Calculated properties

Within PET-OMat-S (machine-learned potential), Ti2CN in P3m1 (uniaxial [0001] strain of -1.2%) is found to have an energy relative to the unstrained cell of 1.861 meV/atom and a uniaxial stress, positive in tension of -4.934 GPa.
Within DFT (r2SCAN), Zr3CN2 in C2/m (C2/m atomic arrangement with 50% mixed pairs) is found to have a volume of 12 Å³/atom.
Sn2C in Imma was studied in DFT (PBEsol), where its density equals 6.788 g/cm³, its mean distance to the nearest neighbour equals 2.075 Å, its lattice constant a equals 2.806 Å, its lattice constant b equals 13.79 Å, its lattice constant c equals 6.309 Å and its mean distance from the Sn site to its first shell of neighbours equals 2.332 Å.
SnGe in P3m1 (-2% biaxial strain in the (0001) plane) was studied in DFT (PBEsol), where its energy relative to the unstrained cell equals 7.697 meV/atom and its mean in-plane stress, positive in tension equals -2.159 GPa.